Q: What does rev-vdW-DF2 give for an ordered monolayer of the carboxylic acid C7H6O2 (R-COOH → RCOO* + H*, R = phenyl, H* on a surface anion) on bare rutile TiO2(110) (5.23 molecules per nm², 2 per cell) (remark: not checked against measurements; sensitive to the slab's thickness; not every molecule is bonded to the surface; protons moved, so the layer isn't quite the equation's product)?
A: The reaction energy per molecule (from the uncoated surface and the gas, negative if favourable) is -1.64 eV and the reaction energy per area (from the uncoated surface and the gas, negative if favourable) is -8.6 eV/nm².

Task: estimate the BEEF-vdW on rev-vdW-DF2 geometries result for an ordered monolayer of the amine C4H11N (R-NH2 → RNH2*, R = butyl) on bare CoSi2(111), ending in a Si-Co-Si trilayer (coverage 3.28 molecules nm⁻², 2 per surface cell) (remark: not checked against measurements; not every molecule is bonded to the surface).
Answer: reaction energy per molecule (from the uncoated surface and the gas, negative if favourable) -0.89 eV

Q: What does r²SCAN+rVV10 on rev-vdW-DF2 geometries give for an ordered monolayer of the carboxylic acid C19H38O2 (R-COOH → RCOO* + ½ H2, R = octadecyl) on bare W(110) (4.72 molecules per nm², 1 per cell) (remark: not checked against measurements; a carboxylate has bent over, and binds through its carbon too)?
A: The reaction energy per molecule (from the uncoated surface and the gas, negative if favourable) is -3.84 eV.

Q: What does optB88-vdW on rev-vdW-DF2 geometries give for an ordered monolayer of the phosphonic acid C11H23O3P (R-PO(OH)2 → RPO3H* + H*, R = undec-10-enyl, H* on a surface anion) on bare AlN(10-10) surface (coverage 4.32 molecules nm⁻², 2 per surface cell) (remark: not checked against measurements; protons moved, so the layer isn't quite the equation's product; the molecules pull a cation off the surface, and may etch it)?
A: The reaction energy per molecule (from the uncoated surface and the gas, negative if favourable) is -6.95 eV.

Q: What does rev-vdW-DF2 give for an ordered monolayer of the sulfonic acid C8H18O3S (R-SO3H → RSO3* + H*, R = octyl, H* on a surface anion) on bare tetragonal SrTiO3(001), SrO-ended (3.3 molecules per nm², 1 per cell) (remark: not checked against measurements)?
A: The reaction energy per molecule (from the uncoated surface and the gas, negative if favourable) is -3.37 eV and the reaction energy per area (from the uncoated surface and the gas, negative if favourable) is -11.1 eV/nm².

Q: What does optB88-vdW on rev-vdW-DF2 geometries give for an ordered monolayer of the amine C12H27N (R-NH2 → RNH2*, R = dodecyl) on clean h-La2O3(0001) surface (coverage 4.99 molecules nm⁻², 2 per surface cell) (remark: not checked against measurements)?
A: The reaction energy per molecule (from the uncoated surface and the gas, negative if favourable) is -1.73 eV.

Task: estimate the BEEF-vdW on rev-vdW-DF2 geometries result for an ordered monolayer of the carboxylic acid C12H25NO2 (R-COOH → RCOO* + H*, R = 11-aminoundecyl, H* on a surface anion) on bare GaN(10-10) surface (coverage 4.06 molecules nm⁻², 2 per surface cell) (remark: not checked against measurements).
Answer: reaction energy per molecule (from the uncoated surface and the gas, negative if favourable) -3.58 eV

Task: estimate the rev-vdW-DF2 result for an ordered monolayer of the sulfonic acid C6H6O3S (R-SO3H → RSO3* + ½ H2, R = phenyl) on bare RuAl(110) surface (coverage 3.99 molecules nm⁻², 2 per surface cell) (remark: not checked against measurements; r2SCAN+rVV10's magnetism here may be an artefact).
Answer: reaction energy per molecule (from the uncoated surface and the gas, negative if favourable) -2.00 eV, reaction energy per area (from the uncoated surface and the gas, negative if favourable) -8.0 eV/nm² and work function of the uncoated surface 4.94 eV

Task: estimate the rev-vdW-DF2 result for an ordered monolayer of the thiol C10H5F17S (R-SH → RS* + H*, R = 1H,1H,2H,2H-perfluorodecyl, H* on a surface anion) on clean monoclinic ZrO2(001) (coverage 1.86 molecules nm⁻², 1 per surface cell) (remark: not checked against measurements; the surface may rebuild to a lower form).
Answer: reaction energy per molecule (from the uncoated surface and the gas, negative if favourable) -2.26 eV and reaction energy per area (from the uncoated surface and the gas, negative if favourable) -4.2 eV/nm²

Task: estimate the rev-vdW-DF2 result for an ordered monolayer of the thiol C11H22S (R-SH → RS* + ½ H2, R = undec-10-enyl) on bare Ni(111) substrate (coverage 3.85 molecules nm⁻², 1 per surface cell) (remark: not checked against measurements).
Answer: reaction energy per molecule (from the uncoated surface and the gas, negative if favourable) -2.47 eV, reaction energy per area (from the uncoated surface and the gas, negative if favourable) -9.5 eV/nm² and work function of the uncoated surface 5.37 eV

Task: estimate the optB88-vdW on rev-vdW-DF2 geometries result for an ordered monolayer of the phosphonic acid C11H26NO3P (R-PO(OH)2 → RPO3H* + H*, R = 11-aminoundecyl, H* on a surface anion) on bare monoclinic HfO2(001) (3.79 molecules per nm², 1 per cell) (remark: not checked against measurements; the surface may rebuild to a lower form).
Answer: reaction energy per molecule (from the uncoated surface and the gas, negative if favourable) -4.89 eV